Relaxed structures from a DFT study of interstitial H in amorphous Sn-Zn oxide (Sn:Zn = 1:1)

They can include metastable forms and reference structures, such as a clean host or a free molecule. Learned potentials proposed many of the starting structures, and made any amorphous part.

A periodic cell (HO93Sn31Zn31, charge +1), relaxed in r2SCAN:
156
Lattice="12.3863 0 0 0 12.3863 0 0 0 12.3863" pbc="T T T"
O 1.444 2.021 0.04
O 6.677 1.179 0.194
O 1.687 11.451 0.385
Zn 0.16 0.258 0.627
Zn 3.028 0.891 0.569
O 1.709 4.964 0.573
Sn 7.967 7.67 0.596
O 9.045 0.225 0.841
O 8.815 5.837 0.756
Zn 1.812 7.184 0.765
O 8.412 9.752 0.766
Zn 7.494 4.369 0.904
O 6.003 8.519 0.894
O 6.099 5.763 1.067
Sn 0.39 3.466 1.207
Zn 3.396 4.114 1.181
O 10.794 8.183 1.317
Sn 10.299 10.233 1.419
O 11.535 1.89 1.487
O 11.186 4.845 1.676
Sn 4.684 7.177 1.806
Sn 2.98 10.409 1.843
O 3.945 12.114 1.913
Sn 7.694 1.286 2.031
O 3.523 2.336 2.032
O 2.979 8.359 2.005
O 6.871 11.539 2.024
O 11.552 11.637 1.982
H 4.471 2.16 2.224
O 8.199 3.21 2.212
O 3.738 5.493 2.503
O 0.963 6.792 2.473
Zn 6.768 9.539 2.49
Sn 11.382 6.767 2.73
O 7.846 7.894 2.709
Zn 9.767 4.097 2.889
Zn 10.867 0.73 3.042
O 5.993 1.552 3.117
O 1.214 3.613 3.126
O 9.625 10.042 3.315
O 1.696 10.534 3.34
O 4.96 10.01 3.363
Sn 5.299 12.033 3.409
Zn 1.974 5.494 3.528
O 8.924 0.73 3.567
O 9.714 5.968 3.708
O 5.285 7.357 3.682
Zn 1.56 8.535 3.653
Zn 2.838 2.039 3.89
O 10.715 2.634 3.937
O 12.012 8.353 3.981
Zn 8.4 11.285 4.094
Zn 4.819 5.451 4.241
O 12.148 5.433 4.495
O 3.778 0.303 4.614
Sn 8.031 7.095 4.59
Zn 1.117 11.847 4.587
O 4.226 3.301 4.653
Sn 12.354 3.378 4.8
O 6.704 11.674 4.83
O 1.111 1.557 4.867
Zn 9.059 2.154 4.925
Zn 5.907 2.353 4.939
Sn 10.822 9.625 4.926
O 11.508 11.692 4.854
O 2.896 8.377 4.971
O 6.584 5.692 5.071
Sn 4.857 8.78 5.064
O 2.99 5.555 5.242
O 7.559 3.126 5.463
O 9.852 7.936 5.487
O 6.939 8.631 5.467
Sn 10.751 6.022 5.86
O 9.237 10.668 5.901
O 10.82 3.899 6.246
O 8.821 5.905 6.245
Sn 3.49 3.923 6.412
Zn 2.678 7.138 6.442
O 4.59 10.343 6.403
Zn 7.328 0.077 6.513
O 5.694 1.101 6.646
O 1.142 3.528 6.553
O 1.785 11.898 6.569
Sn 4.001 12.313 6.577
O 9.196 1.063 6.651
Sn 7.299 4.704 6.725
Sn 10.635 11.937 6.724
Zn 7.787 9.627 6.886
O 11.625 9.99 6.893
O 3.222 1.904 6.978
O 4.505 7.778 7.017
O 11.689 1.246 7.119
Sn 1.276 1.454 7.066
O 5.42 4.015 7.196
O 12.159 6.33 7.258
Sn 10.256 2.651 7.743
O 2.014 8.783 7.669
Zn 1.005 10.482 7.775
O 2.784 5.088 7.852
O 7.439 11.264 7.998
O 8.457 3.641 8.065
Zn 5.766 2.293 8.163
Sn 3.942 9.482 8.195
Sn 0.774 4.821 8.275
O 7.142 6.054 8.368
Zn 5.395 6.838 8.427
Zn 10.29 9.512 8.471
O 3.802 11.606 8.484
Zn 0.564 7.837 8.612
O 8.498 8.712 8.619
O 10.33 11.496 8.67
O 11.783 3.417 8.89
O 1.436 1.204 9.098
Zn 8.574 0.191 9.198
O 5.613 8.79 9.273
O 9.646 1.832 9.488
O 4.374 2.473 9.484
O 11.408 8.443 9.548
Zn 3.518 4.211 9.577
O 1.095 6.305 9.568
Zn 7.221 10.17 9.607
Zn 3.283 0.743 9.653
O 6.94 1.837 9.743
Sn 8.319 6.994 9.702
O 0.809 10.812 9.745
O 4.638 5.728 9.778
O 1.676 3.826 9.995
Sn 8.347 3.319 10.101
O 3.256 9.138 10.075
O 9.27 5.241 10.216
Zn 11.379 11.465 10.332
Sn 0.443 2.31 10.498
O 8.492 11.401 10.678
O 6.815 7.137 11.147
O 11.662 0.793 11.222
Sn 5.471 2.171 11.227
Zn 1.017 5.384 11.206
Sn 1.906 10.097 11.236
O 6.817 3.993 11.321
O 9.268 7.86 11.316
Sn 4.954 8.838 11.329
O 6.15 10.438 11.271
O 4.106 0.706 11.397
Sn 5.431 5.553 11.539
Sn 11.312 8.269 11.542
O 11.911 3.729 11.698
O 11.696 6.343 11.772
O 9.265 3.207 11.947
O 11.079 10.247 11.903
O 4.383 3.805 11.957
Sn 10.294 4.992 12.037
O 0.966 8.481 11.966
O 4.07 7.064 12.166
Zn 10.202 1.554 12.345
O 3.626 9.944 12.379
Sn 7.467 11.506 12.35

A periodic cell (HO93Sn31Zn31, charge +1), relaxed in HSE06:
156
Lattice="12.3863 0 0 0 12.3863 0 0 0 12.3863" pbc="T T T"
O 1.429 2.025 0.048
O 6.643 1.187 0.195
O 1.674 11.433 0.389
Zn 0.154 0.264 0.615
Zn 3.041 0.898 0.573
O 1.699 4.969 0.576
Sn 7.969 7.681 0.592
O 8.813 5.853 0.735
O 9.008 0.286 0.831
Zn 1.79 7.193 0.8
O 8.437 9.757 0.779
Zn 7.492 4.387 0.884
O 6.02 8.511 0.89
O 6.088 5.77 1.057
Sn 0.379 3.482 1.198
Zn 3.397 4.113 1.169
O 10.832 8.174 1.336
Sn 10.322 10.193 1.442
O 11.521 1.92 1.456
O 11.188 4.867 1.661
Sn 4.691 7.184 1.798
Sn 2.955 10.412 1.835
O 3.932 12.096 1.933
Sn 7.665 1.309 2.018
O 3.521 2.335 2.038
O 2.991 8.368 1.997
O 6.869 11.54 2.013
O 11.508 11.66 1.962
H 4.463 2.162 2.241
O 8.187 3.22 2.191
O 3.747 5.503 2.486
O 0.964 6.793 2.511
Zn 6.765 9.532 2.488
O 7.85 7.887 2.707
Sn 11.388 6.764 2.757
Zn 9.762 4.111 2.869
Zn 10.809 0.782 2.96
O 5.981 1.539 3.113
O 1.182 3.619 3.117
O 9.645 10.034 3.332
O 1.689 10.53 3.333
O 4.984 10.008 3.383
Sn 5.306 12.02 3.406
O 8.902 0.756 3.548
Zn 1.996 5.47 3.518
O 9.712 5.984 3.686
O 5.278 7.367 3.673
Zn 1.562 8.543 3.675
Zn 2.845 2.015 3.903
O 10.706 2.652 3.927
O 12.006 8.35 4.003
Zn 8.437 11.311 4.097
Zn 4.827 5.465 4.234
O 12.116 5.417 4.505
O 3.8 0.288 4.619
Sn 8.04 7.089 4.58
Zn 1.089 11.833 4.596
O 4.221 3.286 4.659
Sn 12.345 3.369 4.794
O 6.721 11.68 4.811
O 1.099 1.559 4.863
Zn 9.062 2.151 4.937
Zn 5.904 2.336 4.944
O 11.506 11.641 4.891
O 2.92 8.375 4.973
Sn 10.816 9.606 4.953
O 6.6 5.692 5.059
Sn 4.87 8.785 5.067
O 3.008 5.541 5.246
O 7.552 3.118 5.472
O 9.854 7.912 5.492
O 6.942 8.608 5.469
Sn 10.746 5.998 5.871
O 9.241 10.655 5.914
O 10.812 3.869 6.247
O 8.824 5.877 6.21
Sn 3.502 3.91 6.408
Zn 2.713 7.137 6.438
O 4.587 10.339 6.408
Zn 7.307 0.044 6.519
O 1.121 3.515 6.544
O 1.784 11.907 6.572
Sn 3.99 12.305 6.575
O 5.681 1.08 6.658
O 9.208 1.05 6.656
Sn 7.303 4.701 6.715
Sn 10.633 11.92 6.736
Zn 7.798 9.599 6.896
O 11.617 9.97 6.914
O 3.208 1.9 6.961
O 4.517 7.793 7.032
O 11.689 1.223 7.129
Sn 1.268 1.455 7.061
O 5.427 4.017 7.178
O 12.137 6.29 7.267
Sn 10.26 2.635 7.745
O 2.025 8.787 7.684
O 2.774 5.044 7.842
Zn 1.008 10.48 7.784
O 7.454 11.247 8.006
O 8.469 3.651 8.06
Zn 5.765 2.297 8.158
Sn 3.942 9.485 8.198
Sn 0.773 4.795 8.267
O 7.165 6.069 8.349
Zn 5.414 6.848 8.441
Zn 10.296 9.498 8.483
O 3.796 11.603 8.47
Zn 0.567 7.813 8.614
O 8.507 8.693 8.638
O 10.341 11.49 8.678
O 11.79 3.399 8.883
O 1.434 1.225 9.09
Zn 8.598 0.179 9.204
O 5.601 8.805 9.294
O 9.63 1.847 9.482
O 4.378 2.481 9.48
O 1.1 6.275 9.544
Zn 3.285 0.752 9.639
Zn 3.516 4.215 9.578
O 11.439 8.466 9.569
Zn 7.215 10.18 9.625
Sn 8.317 6.991 9.714
O 6.935 1.873 9.75
O 4.648 5.727 9.78
O 0.83 10.822 9.764
O 1.671 3.819 9.998
Sn 8.342 3.34 10.087
O 3.263 9.169 10.081
O 9.274 5.256 10.207
Zn 11.403 11.459 10.342
Sn 0.448 2.314 10.5
O 8.473 11.414 10.695
O 6.834 7.131 11.146
O 11.664 0.807 11.208
Sn 5.471 2.185 11.218
Zn 0.995 5.371 11.195
Sn 1.901 10.084 11.245
O 6.822 4.016 11.305
O 9.274 7.864 11.324
Sn 4.944 8.86 11.336
O 6.162 10.432 11.307
O 4.097 0.741 11.39
Sn 5.441 5.567 11.534
Sn 11.313 8.27 11.545
O 11.908 3.74 11.69
O 11.684 6.349 11.752
O 9.267 3.238 11.918
O 11.083 10.231 11.924
O 4.406 3.817 11.955
Sn 10.29 5.007 12.028
O 0.966 8.474 11.967
O 4.104 7.09 12.153
Zn 10.191 1.576 12.315
O 3.616 9.951 12.383
Sn 7.474 11.515 12.369

A periodic cell (O93Sn31Zn31), relaxed in r2SCAN:
155
Lattice="12.3863 0 0 0 12.3863 0 0 0 12.3863" pbc="T T T"
Zn 10.268 1.577 0.031
O 6.712 1.179 0.182
O 1.694 11.401 0.401
Zn 3.04 0.946 0.545
Zn 0.174 0.21 0.557
O 1.812 4.944 0.566
Sn 7.993 7.679 0.597
O 8.828 5.847 0.737
Zn 1.83 7.153 0.759
O 8.44 9.766 0.764
O 9.069 0.254 0.858
Zn 7.518 4.386 0.903
O 6.025 8.535 0.885
O 6.12 5.78 1.074
Sn 0.724 3.283 1.216
Zn 3.53 4.045 1.29
O 10.803 8.164 1.321
Sn 10.329 10.204 1.432
O 11.708 1.854 1.526
O 11.203 4.883 1.708
Sn 4.702 7.197 1.798
Sn 3.023 10.44 1.843
O 2.701 2.385 1.885
O 3.95 12.182 1.91
Sn 7.713 1.305 2.033
O 3.004 8.378 1.989
O 6.883 11.549 2.014
O 11.56 11.631 1.965
O 8.223 3.227 2.211
O 3.788 5.498 2.519
O 0.988 6.835 2.482
Zn 6.768 9.568 2.477
O 7.841 7.927 2.702
Sn 11.399 6.738 2.76
Zn 9.793 4.127 2.882
Zn 10.922 0.73 3.064
O 6.054 1.567 3.15
O 1.103 3.809 3.227
O 9.627 10.049 3.32
O 4.945 10.054 3.344
O 1.733 10.559 3.341
Sn 5.309 12.086 3.395
Zn 2.008 5.541 3.519
O 8.956 0.733 3.563
Zn 1.57 8.561 3.637
O 9.659 5.999 3.719
O 5.299 7.4 3.676
Zn 2.845 2.026 3.778
O 10.697 2.655 3.947
O 12.015 8.397 3.957
Zn 8.402 11.302 4.084
Zn 4.841 5.493 4.25
O 12.082 5.55 4.546
O 3.781 0.335 4.605
O 4.195 3.294 4.609
Sn 8.032 7.118 4.578
Zn 1.132 11.888 4.559
Sn 12.312 3.452 4.811
O 6.701 11.666 4.825
O 11.513 11.724 4.84
O 1.092 1.593 4.856
Zn 9.035 2.165 4.905
Zn 5.897 2.393 4.932
Sn 10.835 9.652 4.92
O 2.903 8.396 4.972
O 6.588 5.714 5.073
Sn 4.859 8.822 5.055
O 3.025 5.595 5.231
O 7.555 3.153 5.474
O 9.851 7.981 5.509
O 6.942 8.654 5.463
Sn 10.72 6.086 5.92
O 9.243 10.691 5.896
O 10.789 3.95 6.253
O 8.791 5.969 6.291
Sn 3.47 3.936 6.371
O 4.591 10.374 6.4
Zn 7.312 0.071 6.51
Zn 2.706 7.158 6.454
O 1.788 11.916 6.547
O 5.692 1.116 6.649
O 9.176 1.078 6.645
O 1.121 3.569 6.551
Sn 3.989 12.344 6.572
Sn 7.289 4.729 6.736
Sn 10.632 11.963 6.714
Zn 7.812 9.627 6.885
O 11.642 10.021 6.881
Sn 1.263 1.479 7.011
O 3.213 1.936 6.974
O 4.524 7.808 7.028
O 11.669 1.282 7.098
O 5.404 4.025 7.167
O 12.131 6.36 7.321
Sn 10.229 2.675 7.722
O 2.029 8.81 7.679
O 2.785 5.125 7.816
Zn 1.017 10.514 7.785
O 7.449 11.263 8.001
O 8.447 3.67 8.075
Zn 5.761 2.316 8.165
Sn 3.958 9.514 8.2
Sn 0.773 4.845 8.286
O 7.129 6.051 8.401
Zn 10.317 9.506 8.449
Zn 5.393 6.861 8.456
O 3.791 11.633 8.482
O 8.523 8.698 8.618
Zn 0.614 7.852 8.662
O 10.332 11.497 8.652
O 11.739 3.454 8.885
O 1.401 1.199 9.033
Zn 8.583 0.204 9.195
O 5.631 8.807 9.274
O 9.647 1.847 9.467
O 4.375 2.495 9.496
Zn 3.502 4.224 9.532
O 1.143 6.308 9.597
O 11.434 8.463 9.554
Zn 7.275 10.161 9.613
Zn 3.238 0.783 9.665
O 6.953 1.861 9.739
Sn 8.345 6.975 9.719
O 4.641 5.711 9.79
O 0.82 10.816 9.76
O 1.661 3.808 9.925
Sn 8.38 3.339 10.122
O 3.28 9.141 10.079
O 9.311 5.239 10.253
Zn 11.352 11.437 10.335
Sn 0.374 2.294 10.426
O 8.539 11.413 10.677
O 6.825 7.138 11.147
O 11.579 0.775 11.189
Sn 5.493 2.157 11.227
Zn 1.035 5.328 11.223
Sn 1.926 10.086 11.245
O 6.85 4.007 11.327
O 9.279 7.888 11.311
Sn 4.988 8.852 11.331
O 6.204 10.441 11.268
O 4.134 0.689 11.381
Sn 11.333 8.254 11.547
Sn 5.443 5.544 11.551
O 11.725 6.334 11.745
O 11.992 3.706 11.765
O 11.106 10.228 11.912
O 9.311 3.2 11.967
O 4.455 3.768 12.038
O 0.992 8.462 11.96
O 1.428 1.872 12.132
Sn 10.376 4.957 12.123
O 4.096 7.072 12.16
Sn 7.512 11.524 12.35
O 3.672 9.969 12.375

A periodic cell (O93Sn31Zn31), relaxed in HSE06:
155
Lattice="12.3863 0 0 0 12.3863 0 0 0 12.3863" pbc="T T T"
Zn 10.262 1.596 0.005
O 6.685 1.184 0.185
O 1.682 11.379 0.408
Zn 0.168 0.207 0.55
Zn 3.055 0.95 0.552
O 1.795 4.942 0.57
Sn 7.993 7.692 0.592
O 8.821 5.866 0.714
O 9.04 0.305 0.848
Zn 1.805 7.168 0.795
O 8.46 9.771 0.772
Zn 7.516 4.405 0.889
O 6.037 8.527 0.88
O 6.105 5.785 1.065
Sn 0.734 3.276 1.207
Zn 3.528 4.053 1.271
O 10.834 8.16 1.335
Sn 10.343 10.173 1.448
O 11.71 1.87 1.506
O 11.185 4.918 1.7
Sn 4.708 7.202 1.789
Sn 3.008 10.439 1.842
O 2.696 2.395 1.885
O 11.52 11.645 1.947
O 3.943 12.164 1.925
Sn 7.694 1.325 2.022
O 3.015 8.382 1.982
O 6.882 11.547 2.006
O 8.213 3.235 2.192
O 3.794 5.51 2.506
O 0.984 6.839 2.518
Zn 6.761 9.561 2.473
O 7.842 7.922 2.699
Sn 11.398 6.738 2.779
Zn 9.786 4.142 2.871
Zn 10.882 0.767 3.008
O 6.052 1.549 3.149
O 1.073 3.808 3.216
O 9.642 10.042 3.332
O 1.729 10.555 3.337
O 4.956 10.053 3.357
Sn 5.317 12.073 3.393
O 8.941 0.755 3.546
Zn 2.022 5.516 3.509
O 9.656 6.02 3.705
O 5.291 7.412 3.666
Zn 1.566 8.568 3.66
Zn 2.849 2.014 3.78
O 10.689 2.671 3.939
O 12.004 8.391 3.979
Zn 8.434 11.325 4.086
Zn 4.847 5.511 4.245
O 3.801 0.324 4.606
O 4.191 3.282 4.614
O 12.052 5.53 4.552
Sn 8.038 7.114 4.57
Zn 1.105 11.873 4.571
Sn 12.304 3.443 4.807
O 6.714 11.663 4.81
O 1.08 1.593 4.856
Zn 9.038 2.162 4.918
Zn 5.894 2.38 4.935
Sn 10.826 9.636 4.941
O 11.506 11.686 4.867
O 2.923 8.392 4.974
O 6.603 5.717 5.063
Sn 4.869 8.828 5.055
O 3.04 5.579 5.235
O 7.55 3.149 5.479
O 9.852 7.962 5.52
O 6.941 8.635 5.463
Sn 10.715 6.066 5.927
O 9.248 10.679 5.907
O 10.784 3.923 6.253
O 8.796 5.945 6.261
Sn 3.483 3.922 6.368
O 4.583 10.37 6.401
Zn 7.289 0.037 6.516
O 1.101 3.556 6.544
Zn 2.739 7.154 6.45
O 1.787 11.925 6.55
Sn 3.978 12.338 6.566
O 5.679 1.097 6.66
O 9.188 1.068 6.65
Sn 7.295 4.727 6.727
Sn 10.63 11.949 6.723
Zn 7.822 9.6 6.894
O 11.636 10.011 6.894
Sn 1.255 1.48 7.006
O 3.201 1.932 6.956
O 4.532 7.823 7.043
O 11.67 1.259 7.11
O 5.412 4.026 7.15
O 12.113 6.321 7.325
Sn 10.234 2.662 7.725
O 2.037 8.813 7.695
O 2.776 5.082 7.806
Zn 1.021 10.512 7.793
O 7.463 11.246 8.006
O 8.459 3.679 8.069
Zn 5.761 2.32 8.16
Sn 3.956 9.517 8.202
Sn 0.771 4.819 8.278
O 7.15 6.066 8.383
Zn 5.412 6.872 8.47
Zn 10.321 9.495 8.458
O 3.786 11.63 8.465
O 8.531 8.68 8.636
Zn 0.616 7.828 8.665
O 10.343 11.491 8.658
O 11.748 3.435 8.881
O 1.403 1.219 9.026
Zn 8.611 0.194 9.201
O 5.617 8.823 9.294
O 9.631 1.863 9.462
O 4.381 2.503 9.493
Zn 3.501 4.229 9.534
O 1.141 6.277 9.576
O 11.461 8.485 9.57
Zn 7.266 10.171 9.629
Zn 3.246 0.791 9.652
O 6.949 1.899 9.747
Sn 8.344 6.972 9.73
O 4.651 5.711 9.794
O 0.843 10.824 9.779
O 1.657 3.802 9.929
Sn 8.379 3.362 10.11
O 3.286 9.175 10.086
O 9.313 5.253 10.245
Zn 11.381 11.432 10.342
Sn 0.382 2.296 10.429
O 8.515 11.426 10.692
O 6.842 7.135 11.145
O 11.584 0.787 11.176
Sn 5.496 2.172 11.219
Zn 1.011 5.315 11.217
O 6.859 4.031 11.314
O 9.283 7.892 11.317
Sn 4.979 8.872 11.338
Sn 1.921 10.073 11.256
O 6.21 10.436 11.301
O 4.132 0.723 11.377
Sn 5.457 5.559 11.544
Sn 11.33 8.255 11.548
O 11.711 6.34 11.726
O 11.991 3.709 11.768
O 9.318 3.228 11.941
O 11.107 10.215 11.928
O 4.481 3.78 12.033
O 0.99 8.454 11.956
O 1.422 1.871 12.136
Sn 10.374 4.97 12.123
O 4.13 7.096 12.147
O 3.662 9.972 12.383
Sn 7.513 11.533 12.367

A periodic cell (HO93Sn31Zn31, charge +1), relaxed in r2SCAN:
156
Lattice="12.3863 0 0 0 12.3863 0 0 0 12.3863" pbc="T T T"
Zn 10.291 1.656 0.117
O 6.728 1.18 0.177
O 1.716 11.403 0.381
Zn 0.161 0.178 0.543
Zn 3.036 0.944 0.527
O 1.821 4.939 0.568
Sn 8.015 7.709 0.591
O 8.834 5.874 0.722
O 8.463 9.791 0.746
Zn 1.822 7.156 0.752
O 9.084 0.269 0.863
Zn 7.533 4.408 0.904
O 6.043 8.542 0.877
O 6.118 5.773 1.064
Sn 0.745 3.274 1.225
Zn 3.548 4.05 1.295
O 10.812 8.176 1.316
Sn 10.342 10.206 1.461
O 11.722 1.86 1.552
O 11.206 4.899 1.707
Sn 4.709 7.194 1.784
O 2.694 2.391 1.868
Sn 3.07 10.434 1.859
O 3.948 12.203 1.899
Sn 7.723 1.322 2.038
O 3.009 8.376 1.965
O 6.883 11.55 2.017
O 11.575 11.635 1.987
O 8.24 3.238 2.2
O 3.796 5.503 2.524
O 0.991 6.842 2.48
Zn 6.752 9.567 2.489
O 7.852 7.945 2.694
Sn 11.402 6.744 2.764
Zn 9.802 4.14 2.886
Zn 10.929 0.732 3.09
O 6.059 1.584 3.14
O 1.113 3.806 3.241
O 4.916 10.072 3.323
O 9.611 10.052 3.326
O 1.738 10.56 3.321
Sn 5.303 12.109 3.382
Zn 2.012 5.545 3.517
O 8.953 0.739 3.569
Zn 1.568 8.566 3.625
O 9.661 6.009 3.715
O 5.308 7.422 3.659
Zn 2.828 2.032 3.766
O 12.008 8.411 3.947
O 10.694 2.662 3.951
Zn 8.389 11.311 4.076
Zn 4.842 5.518 4.255
Zn 1.115 11.901 4.51
O 3.779 0.348 4.596
O 4.174 3.277 4.615
O 12.083 5.554 4.556
Sn 8.034 7.127 4.571
Sn 12.309 3.454 4.816
O 6.681 11.656 4.809
O 1.08 1.582 4.855
Zn 9.031 2.182 4.903
Zn 5.893 2.415 4.92
Sn 10.819 9.654 4.915
O 11.5 11.724 4.854
O 2.899 8.4 4.967
Sn 4.856 8.83 5.047
O 6.587 5.729 5.069
O 3.031 5.592 5.229
O 7.55 3.165 5.469
O 9.846 7.984 5.512
O 6.941 8.668 5.45
Sn 10.719 6.087 5.928
O 9.222 10.698 5.894
O 10.793 3.947 6.265
O 8.791 5.972 6.286
Sn 3.463 3.928 6.372
Zn 2.724 7.147 6.447
O 4.581 10.376 6.39
Zn 7.301 0.07 6.47
O 1.798 11.899 6.511
O 5.693 1.132 6.636
O 9.159 1.085 6.641
O 1.115 3.542 6.56
Sn 4 12.348 6.558
Sn 7.288 4.739 6.73
Sn 10.603 11.963 6.728
Zn 7.825 9.621 6.88
O 11.626 10 6.861
Sn 1.252 1.446 7.005
O 3.196 1.919 7.017
O 4.537 7.818 7.02
O 11.663 1.264 7.117
O 5.399 4.041 7.158
O 12.116 6.343 7.349
Zn 1.041 10.393 7.547
Sn 10.216 2.664 7.721
O 2.052 8.751 7.688
O 2.775 5.118 7.81
O 7.382 11.28 7.996
Zn 5.763 2.339 8.146
O 8.44 3.674 8.077
Sn 3.979 9.521 8.2
Sn 0.765 4.809 8.284
O 7.134 6.064 8.395
Zn 5.39 6.855 8.441
Zn 10.366 9.513 8.466
O 3.813 11.645 8.471
O 8.547 8.72 8.623
O 10.27 11.478 8.636
Zn 0.636 7.793 8.678
O 11.725 3.423 8.898
Zn 8.341 0.31 9.124
O 1.371 1.077 9.072
O 5.645 8.809 9.268
O 9.617 1.824 9.458
O 4.399 2.521 9.496
Zn 3.493 4.24 9.531
Zn 3.304 0.823 9.633
O 1.154 6.252 9.61
O 11.538 8.552 9.578
Zn 7.298 10.14 9.579
O 1.025 10.881 9.636
H 1.08 11.87 9.564
O 6.959 1.845 9.72
Sn 8.346 6.982 9.713
O 4.646 5.714 9.783
O 1.665 3.735 9.889
Sn 8.399 3.354 10.123
O 3.303 9.137 10.082
O 9.324 5.257 10.248
Sn 0.343 2.271 10.434
Zn 10.567 11.601 10.568
O 8.571 11.532 10.674
O 6.832 7.152 11.143
O 11.533 0.764 11.219
Sn 5.505 2.171 11.232
Zn 1.04 5.29 11.23
O 6.285 10.433 11.239
O 6.851 3.995 11.308
O 9.296 7.918 11.286
Sn 5.034 8.848 11.327
Sn 1.995 10.09 11.267
O 4.15 0.699 11.372
Sn 5.448 5.546 11.543
Sn 11.347 8.286 11.551
O 11.747 6.364 11.747
O 12.004 3.716 11.768
O 1.007 8.501 11.947
O 11.087 10.265 11.929
O 9.322 3.236 11.969
O 4.459 3.774 12.037
O 1.402 1.839 12.127
Sn 10.393 4.99 12.123
O 4.112 7.081 12.148
O 3.74 9.995 12.378
Sn 7.517 11.54 12.372

A periodic cell (HO93Sn31Zn31, charge +1), relaxed in HSE06:
156
Lattice="12.3863 0 0 0 12.3863 0 0 0 12.3863" pbc="T T T"
O 3.734 10 0.001
Sn 7.526 11.55 0.002
Zn 10.288 1.683 0.097
O 6.702 1.183 0.178
O 1.709 11.386 0.389
Zn 0.153 0.172 0.534
Zn 3.048 0.944 0.531
O 1.804 4.934 0.574
Sn 8.014 7.721 0.585
O 8.826 5.894 0.696
Zn 1.791 7.176 0.786
O 8.482 9.796 0.756
O 9.056 0.322 0.856
Zn 7.534 4.424 0.885
O 6.054 8.534 0.868
O 6.105 5.776 1.052
Sn 0.756 3.263 1.217
Zn 3.546 4.057 1.276
O 10.848 8.172 1.328
O 11.722 1.876 1.536
Sn 10.356 10.171 1.479
O 11.186 4.936 1.699
Sn 4.713 7.197 1.771
O 2.687 2.4 1.866
Sn 3.062 10.432 1.862
O 3.942 12.188 1.914
Sn 7.704 1.343 2.027
O 3.019 8.378 1.954
O 6.883 11.547 2.008
O 11.535 11.646 1.97
O 8.229 3.247 2.182
O 3.804 5.513 2.51
O 0.987 6.845 2.518
Zn 6.742 9.56 2.482
O 7.85 7.941 2.689
Sn 11.401 6.744 2.784
Zn 9.794 4.156 2.877
Zn 10.892 0.764 3.04
O 6.058 1.567 3.141
O 1.084 3.804 3.232
O 9.626 10.042 3.339
O 4.918 10.073 3.329
O 1.734 10.556 3.315
Sn 5.311 12.098 3.38
Zn 2.027 5.519 3.506
O 8.938 0.761 3.553
O 5.299 7.438 3.645
Zn 1.563 8.572 3.647
O 9.656 6.034 3.697
Zn 2.827 2.018 3.768
O 10.685 2.679 3.947
O 11.997 8.406 3.969
Zn 8.42 11.333 4.074
Zn 4.847 5.545 4.251
Zn 1.087 11.884 4.522
O 3.796 0.334 4.597
O 4.163 3.26 4.621
O 12.05 5.534 4.562
Sn 8.043 7.125 4.562
Sn 12.301 3.445 4.814
O 6.692 11.646 4.79
O 1.067 1.58 4.856
Zn 9.032 2.179 4.916
Zn 5.888 2.404 4.922
Sn 10.81 9.64 4.939
O 11.489 11.69 4.88
O 2.92 8.397 4.966
Sn 4.865 8.838 5.045
O 6.601 5.737 5.06
O 3.047 5.579 5.234
O 6.94 8.65 5.449
O 7.543 3.164 5.472
O 9.848 7.966 5.527
Sn 10.718 6.068 5.94
O 9.224 10.688 5.905
O 10.791 3.921 6.269
O 8.799 5.944 6.252
Sn 3.474 3.914 6.367
Zn 2.754 7.149 6.442
O 4.575 10.373 6.39
Zn 7.277 0.031 6.473
O 1.795 11.905 6.514
O 5.68 1.111 6.643
O 9.168 1.078 6.647
O 1.098 3.527 6.554
Sn 3.988 12.342 6.551
Sn 7.294 4.739 6.719
Sn 10.596 11.952 6.74
Zn 7.834 9.597 6.888
O 11.621 9.992 6.874
Sn 1.244 1.445 7.002
O 3.183 1.913 7.003
O 4.545 7.834 7.035
O 11.663 1.243 7.126
O 5.407 4.038 7.137
O 12.106 6.304 7.353
Zn 1.039 10.395 7.56
Sn 10.222 2.652 7.724
O 2.06 8.758 7.702
O 2.768 5.073 7.802
O 7.395 11.271 8.008
Zn 5.769 2.341 8.137
O 8.45 3.681 8.071
Sn 3.977 9.525 8.202
Sn 0.766 4.782 8.278
O 7.159 6.082 8.373
Zn 5.412 6.868 8.455
Zn 10.372 9.504 8.476
O 3.809 11.641 8.454
O 8.553 8.706 8.642
O 10.273 11.472 8.642
Zn 0.639 7.77 8.684
O 11.738 3.401 8.893
Zn 8.344 0.316 9.138
O 1.37 1.087 9.069
O 5.632 8.825 9.288
O 9.607 1.844 9.456
O 4.412 2.525 9.49
Zn 3.495 4.239 9.531
Zn 3.313 0.831 9.619
O 1.157 6.221 9.592
O 11.558 8.56 9.59
Zn 7.3 10.144 9.596
H 1.096 11.878 9.583
O 6.965 1.868 9.724
Sn 8.347 6.979 9.724
O 1.044 10.895 9.661
O 4.659 5.71 9.782
O 1.662 3.726 9.895
Sn 8.401 3.375 10.109
O 3.31 9.175 10.09
O 9.328 5.271 10.239
Sn 0.349 2.27 10.438
Zn 10.566 11.601 10.581
O 8.567 11.544 10.692
O 6.851 7.147 11.139
O 11.532 0.776 11.211
Sn 5.511 2.184 11.221
Zn 1.018 5.273 11.225
O 6.857 4.011 11.287
O 9.3 7.922 11.293
Sn 5.027 8.872 11.333
Sn 1.993 10.085 11.278
O 6.301 10.428 11.268
O 4.149 0.733 11.367
Sn 5.461 5.559 11.533
Sn 11.344 8.287 11.55
O 11.736 6.369 11.728
O 11.999 3.715 11.771
O 9.326 3.267 11.947
O 1.003 8.5 11.943
O 11.081 10.251 11.944
O 4.486 3.785 12.03
O 1.395 1.835 12.13
Sn 10.392 5.005 12.124
O 4.147 7.105 12.131
